{"formula": "InGaZnO4 in a low-density amorphous state at 5.24 g/cm³", "case": "O atom (bonded to 1 In, 1 Ga and 1 Zn; 3.17 Å from the defect) at an O vacancy holding two H (charge 0; as two H on metals; the missing O was bonded to 2 In and 2 Zn; nearest metals In at 1.9 Å, In at 2.2 Å, Zn at 2.3 Å, Zn at 2.3 Å and Ga at 3.4 Å)", "xc": "LAK on r2SCAN geometries", "remark": "such values missed their lab check; a learned potential made the glass; the sign means little, as η is near 1", "¹⁷O QCC (C_Q) [MHz]": -2.57}